First-principles data

Compound, Space group, System, Method, Remark, Substitutional energy [eV]
magnesium tetraboride (MgB₄), Pnma, "substitutional lead impurity at the boron site (Pb_B) (4-fold site), on 1 of 32 sublattice sites", r2SCAN+SOC, -, 6.31
La3AgSiSe7, P63, "S substituting for Se (site 1 of 3), 1 in 28", r²SCAN, -, -0.30
Hg₅ZnS₃Se₃, P3m1, "substitutional antimony impurity at the selenium site (Sb_Se) (site 1 of 3), on 1 of 9 sublattice sites", MACE-MPA-0+D3(BJ) (machine-learned potential), -, 1.14
strontium hafnium nitride (SrHf₂N₃), C2/m, "substitutional fluorine impurity at the nitrogen site (F_N) (4-fold site), on 1 of 15 sublattice sites", GGA-PBEsol, -, -0.32
L11 PtCu, -, "substitutional silver impurity at the platinum site (Ag_Pt), on 1 of 16 sublattice sites", GGA-PBEsol, -, 0.71
magnesium cadmium selenide (MgCdSe₂), Pmc2₁, "substitutional indium impurity at the cadmium site (In_Cd), on 1 of 8 sublattice sites", TM, doubtful: it includes the strain energy of another functional's geometry, 1.08
monocalcium aluminate (CaAl₂O₄), P2₁/m, "substitutional mercury impurity at the aluminum site (Hg_Al) (site 2 of 2), on 1 of 16 sublattice sites", r²SCAN, doubtful: two programs disagree under PBEsol, 11.17
MnRh2In, Fm-3m, "Zn substituting for In, 1 in 8", PET-OMat-S (machine-learned potential), not the ground state, 0.20